tetragonal In<sub>2</sub>SbP [P-4m2, #115], (1 1 2) slab, top layer In, then SbP by r²SCAN+rVV10 → outward relaxation of surface In atoms relative to the slab center -0.55 Å
Sn<sub>0.5</sub>La<sub>0.5</sub>Te [Fm-3m, #225], randomly substituted solid solution by r²SCAN+rVV10 (remark: The cell didn't keep the structure that is given, since its atoms moved up to 2.1 Å from their sites and it was strained by 4%, so its values are those of a distorted form) → volume per atom 35.2 Å³/atom
Na14Mn2O9 [P-3], (10-10) surface, ending in Na over NaO by r²SCAN+U → outward relaxation of surface Na atoms relative to the slab center 0.08 Å
MgO, Fe<sub>i</sub> diffusion, 2+ charge state, unpaired electrons: 4 by HSE06 → 3D migration energy barrier E<sub>m</sub> 0.24 eV
La6IrO12 [R-3], (0001) surface, ending in 3 O over 3 O and 3 La by r2SCAN → outward relaxation of surface O atoms relative to the slab center -0.18 Å
orthorhombic SrB<sub>4</sub>S<sub>7</sub> [Pmn2<sub>1</sub>, #31], (0 1 0) slab, top layer 2 S, then SrB<sub>2</sub>S by r2SCAN → outward relaxation of surface S atoms relative to the slab center -0.02 Å
monoclinic YP<sub>5</sub>O<sub>14</sub> [C2/c, #15], (1 1 -1) slab, top layer O, then a half-occupied layer of O, 2 O and PO by r2SCAN → specific surface energy 0.77 J/m²
Cu2Al2TeS3 [C2], (20-1) surface, ending in Cu over S, from the bulk band edges by HSE06 → ionization potential (IP) 5.95 eV